Computed values

| Formula | Case | Method | Remark | Result |
|---|---|---|---|---|
| oxidation of the Si-Ge bond in the SiGe cluster model SiH(GeH3)(SiH3)-GeH3 by aqueous peracetic acid | one-step oxidation pathway at c_etchant = 1 M, model with 3 additional explicit H₂O | LC-ωPBE-D3(BJ)/SMD//B3LYP-D4 | this method missed its lab check; ωB97M-V's barriers for Ge and SiGe are far above those from measured etch rates | Gibbs free energy of activation ΔG‡ at 25 °C for the greatest climb from the reactants or any previously reached minimum 143.9 kJ/mol; lg(k/s⁻¹) per bond from Eyring theory at 25 °C and c(etchant) = 1 mol/L -12.4 |
| amorphous InGaZnO4 | Zn atom (bonded to 5 O; to 4 O without the defect; 3.09 Å from the defect) at interstitial H (charge -1; as a hydroxyl; nearest metals Ga at 2.5 Å, Ga at 2.5 Å, Ga at 2.8 Å, Ga at 2.9 Å and In at 3.0 Å) | r2SCAN meta-GGA | such values missed their lab check; a learned potential made the glass; metals trap two of the electrons, and in HSE06 such forms are almost never as stable as charge +1; includes a lasting rearrangement of the glass | electric quadrupole interaction constant C_Q(⁶⁷Zn) 16.5 MHz; EFG asymmetry parameter η 0.87 |
| α-cristobalite SiO2(101) with 4.9 single silanols per nm² | C atom (in C9H23HfN2O; bonded to 3 H and C; one of 4 alike) of the adsorbed product of the step O-Hf(NEtMe)3* + iPrOH → O-Hf(NEtMe)2(OiPr)* + HNEtMe (earlier: Hf(NEtMe)4 binds at O-H and loses NEtMe as HNEtMe), coverage 0.61 per nm² | PBEsol ΔSCF on r2SCAN+rVV10 geometries | not checked against measurements; the product may have lower forms | core-level C 1s binding-energy shift (relative to C bonded to 3 H and C in gaseous iPrOH) -0.72 eV |
| *CH2C(C)CH2O → *CH2C(C)CHO + *H over Ru(10-15) | - | harmonic transition-state theory on r2SCAN+rVV10//rev-vdW-DF2 | the same calculation in rev-vdW-DF2 missed its lab check on barriers | log10 of the forward rate constant in s⁻¹ at 200 °C 6.9; log10 of the forward rate constant in s⁻¹ at 300 °C 7.9; log10 of the forward rate constant in s⁻¹ at 400 °C 8.7; log10(k_rev/s⁻¹) at 300 °C, per site at unit coverages 3.4 |